Simulation summary

the gas-phase ligand exchange Ni(EtCp)2 + AlH3 → NiH(EtCp) + AlH2(EtCp) was studied in transition-state theory with Eckart tunneling on r2SCAN-D4//ωB97X-D3(BJ) (remark: not checked against measurements; in ωB97M-V at 300 °C it's limited by the products' separation, so only an upper bound; overstated, as the saddle lies below the reactants), where its log10 k at 100 °C (high-pressure limit, k in cm³ molecule⁻¹ s⁻¹) equals -18.6, its log10 k at 200 °C (high-pressure limit, k in cm³ molecule⁻¹ s⁻¹) equals -16.0, its log10 k at 300 °C (high-pressure limit, k in cm³ molecule⁻¹ s⁻¹) equals -14.3 and its log10 k at 400 °C (high-pressure limit, k in cm³ molecule⁻¹ s⁻¹) equals -13.4.